At the r2SCAN+rVV10 level, La2Sc2CBi2 [I4/mmm] shows a magnetic moment of 0.2 μB/atom.
At the r²SCAN level, Mn₆RuRh [P4/mmm, no. 123] shows a DOS at EF of 0.44 per eV per atom.
At the r²SCAN level, SrRuRh₂Ga₄ [R-3m, no. 166] shows an incompressibility of 101 GPa.
According to r2SCAN+rVV10, CsErGeSe₃ [P2₁/m, no. 11] has an electron density-of-states effective mass of 1.5 m_0, a 300 K effective density of conduction-band states NC of 4.5e+19 cm^-3, a ΔE to next CB of 0.87 eV, an effective mass of holes of 0.91 m_0, an effective hole mass for density of states calculations of 2.4 m_0 and an effective density of states in the valence band at 300 K of 9.5e+19 cm^-3.
At the r²SCAN level, Ba₃Cu₂Zn [P4/mmm, no. 123] shows a dip position in the reflection spectrum of 600 nm and a reflectance at the local minimum of the reflection spectrum of 29 %.
At the r²SCAN level, Sr₂MgRh₂ [Immm, no. 71] shows a Drude plasma energy ħΩ_p of 3.84 eV, a vF,rms of 5.92 ×10⁵ m/s, a ρ·λ of 20.4 ×10⁻¹⁶ Ω m², a minimum unscreened plasma frequency of 3.17 eV, a largest principal value of ωp of 4.44 eV and a resistivity–mean free path product along the best axis of 16.8 ×10⁻¹⁶ Ω m².
At the r²SCAN level, BaNi₈As₄ [I4/m, no. 87] shows a formation enthalpy of -0.5 eV/atom.
According to r²SCAN, La2CoGe3 [Fmmm] has a Vzz at the Co nucleus of -6.46 ×10²¹ V/m², a quadrupole asymmetry parameter for cobalt of 0.35, a size of the Co NMR quadrupolar coupling CQ of 65.6 MHz and a Co NQR frequency ν_NQR (highest line) of 13.9 MHz.
According to r2SCAN+U+rVV10, Cs₃TiBr₆ [C2/c, no. 15] has a hole effective mass along b of 13 m_0, a hole effective mass along a direction 11° from [10−1] of 15 m_0 and a hole effective mass along a direction 8° from [101] of 32 m_0.
According to r²SCAN, YNi₃Al₂ [P6/mmm, no. 191] has a Vzz at the Y nucleus of 1.82 ×10²¹ V/m², a quadrupole asymmetry parameter for yttrium of 0.00, a Vzz at the Ni nucleus of 1.41 ×10²¹ V/m², a quadrupole asymmetry parameter for nickel of 0.65, a size of the Ni NMR quadrupolar coupling CQ of 5.53 MHz and a Ni NQR frequency ν_NQR (highest line) of 2.95 MHz.
According to r²SCAN, Ba2SrAl2Ge2 [Immm] has a shear modulus μ of 23.7 GPa, a Young modulus of 58.3 GPa, a negative ratio of transverse to axial strain of 0.23, a calculated density of 4.33 g/cm^3, a bulk modulus of 35.7 GPa and a universal anisotropy index A^U of 0.57.
At the r2SCAN+rVV10 level, Tl₃Ca₂UTe₆ [C2/m, no. 12] shows a Vzz at the Ca nucleus of -0.25 ×10²¹ V/m², a quadrupole asymmetry parameter for calcium of 0.80, a size of the Ca NMR quadrupolar coupling CQ of 0.251 MHz and a Ca NQR frequency ν_NQR (highest line) of 0.050 MHz.
According to r²SCAN, W₂AlB [P6₃/mmc, no. 194] has a DOS at EF with SOC of 0.47 per eV per atom and an E_coh (SOC) of 6.37 eV/atom.
According to r²SCAN, Mg₂Au₃Zn₅ [Cmc2₁, no. 36] has a shortest Zn–Zn distance of 2.51 Å, a shortest Au–Zn bond length of 2.54 Å, a shortest Mg–Zn bond length of 2.78 Å and a shortest Mg–Au bond length of 2.79 Å.
At the r2SCAN+U+rVV10 shifted to the HSE06 gap level, RbNiRhCl6 [P312] shows a zero-frequency electronic refractive index of 1.85, an electronic contribution to the dielectric constant of 3.43, a refractive index at a wavelength of 589 nm of 1.91, a Δn(λ → ∞) of 0.059, a birefringence value (Δn) at λ = 589 nm of 0.075 and an Abbe number of 20.
At the r2SCAN+rVV10 level, C₁₀H₂₄CdCl₂N₄S₂ [P-1, no. 2] shows a stiffness matrix element C44 of 7.5 GPa, a stiffness matrix element C55 of 5.5 GPa, a stiffness matrix element C66 of 5.9 GPa, a stiffness matrix element C14 of -0.4 GPa, a stiffness matrix element C15 of -0.7 GPa and a stiffness matrix element C16 of 1.5 GPa.